Calculated properties

Q: What does PBEsol give for a neutral interstitial H atom (H$_{i}$) in rhombohedral germanium monosulfide (R3m) (32-atom cell, Ge-rich)?
A: The defect formation enthalpy ΔH$_f$ is 1.38 eV.

Task: estimate the MACE-MPA-0 (machine-learned potential) result for neutral antisite Sn on the Zr sublattice (Sn$_{Zr}$) in trigonal ZrTaSnSe$_6$ (P3m1) (36-atom cell, from the pure elements) (remark: doubtful: it includes the strain energy of another functional's geometry).
Answer: defect formation enthalpy ΔH$_f$ 3.61 eV

Task: estimate the PBEsol result for neutral antisite S on the Li sublattice (S$_{Li}$) in trigonal lithium aluminum disulfide (P3m1) (36-atom cell, from the pure elements) (remark: doubtful).
Answer: defect formation enthalpy ΔH$_f$ 4.41 eV

Task: estimate the PBEsol result for the neutral Hg vacancy (V$_{Hg}$) in cinnabar-type mercury selenide (24-atom cell, Se-rich).
Answer: defect formation enthalpy ΔH$_f$ 1.58 eV

Task: estimate the PBEsol result for neutral interstitial P (P$_{i}$) in monoclinic ordered CdAs$_{0.5}$P$_{1.5}$ (C2) (24-atom cell, from the pure elements).
Answer: defect formation enthalpy ΔH$_f$ 1.70 eV

Task: estimate the rSCAN result for neutral antisite In on the Al sublattice (In$_{Al}$) (next to 3 N and 1 P) in trigonal ordered In$_{1.5}$Al$_{1.5}$N$_2$P (P3m1) (36-atom cell, from the pure elements) (remark: doubtful: it includes the strain energy of another functional's geometry).
Answer: defect formation enthalpy ΔH$_f$ 0.84 eV

Q: What does PBEsol give for the neutral Mg vacancy (V$_{Mg}$) in chalcopyrite magnesium silicon arsenide (32-atom cell, from the pure elements)?
A: The defect formation enthalpy ΔH$_f$ is 3.12 eV.

Task: estimate the PBEsol result for the neutral Mg vacancy (V$_{Mg}$) in rock-salt magnesium oxide (32-atom cell, O-rich).
Answer: defect formation enthalpy ΔH$_f$ 3.00 eV

Task: estimate the SevenNet-l3i5 (machine-learned potential) result for the neutral Ta vacancy (V$_{Ta}$) in trigonal TaWMoP$_3$ (P3m1) (24-atom cell, from the pure elements).
Answer: defect formation enthalpy ΔH$_f$ 2.61 eV

Task: estimate the MACE-MPA-0 (machine-learned potential) result for neutral antisite W on the Si sublattice (W$_{Si}$) (next to 4 Ge, 4 Mo, 1 Si and 1 W) in tetragonal ordered W$_{0.5}$Mo$_{0.5}$Ge$_{0.5}$Si$_{1.5}$ (P4mm) (24-atom cell, from the pure elements).
Answer: defect formation enthalpy ΔH$_f$ 2.88 eV

Q: What does MACE-MPA-0 (machine-learned potential) give for the neutral W vacancy (V$_{W}$) in tungstenite (tungsten disulfide) (P6$_3$/mmc) (24-atom cell, W-rich) (remark: doubtful: it includes the strain energy of another functional's geometry)?
A: The defect formation enthalpy ΔH$_f$ is 4.62 eV.

Q: What does PBEsol give for the neutral Al vacancy (V$_{Al}$) (next to 8 Al and 4 Ta) in tetragonal Ta$_3$Al$_5$ (P4/mmm) (32-atom cell, Ta-rich)?
A: The defect formation enthalpy ΔH$_f$ is 1.19 eV.

Q: What does r2SCAN give for neutral interstitial Na (Na$_{i}$) in rhombohedral sodium yttrium sulfide (R$\bar{3}$m) (28-atom cell, from the pure elements)?
A: The defect formation enthalpy ΔH$_f$ is 1.48 eV.

Q: What does PBE+D3(BJ) give for H_i^0 in HfTaS3Se (P3m1) (vs. pure elements, 24 atoms/cell)?
A: The defect formation enthalpy ΔH$_f$ is 0.33 eV.

Q: What does PBEsol give for a neutral interstitial B atom (B$_{i}$) in trigonal Nb$_2$CN (P$\bar{3}$m1) (48-atom cell, from the pure elements)?
A: The defect formation enthalpy ΔH$_f$ is 2.35 eV.

Q: What does r2SCAN give for neutral antisite Sn on the Ge sublattice (Sn$_{Ge}$) in trigonal ordered Si$_{0.5}$Ge$_{0.25}$Sn$_{0.25}$ (P3m1) (36-atom cell, from the pure elements)?
A: The defect formation enthalpy ΔH$_f$ is 0.12 eV.